Calculated properties

HSE06 ΔSCF on r²SCAN geometries run on Ge-I, (In_Ge–Si_Ge) defect complex, at the measured lattice, charge -1, atom: Ge with 3 Ge at 2.43 Å and 1 In at 2.56 Å, 2.6 Å from the defect (remark: such values missed their lab check; one k-point can split like atoms by about 0.3 eV) finished: Ge 2p core-electron binding energy shift (ΔCEBE) relative to the pristine lattice = -0.62 eV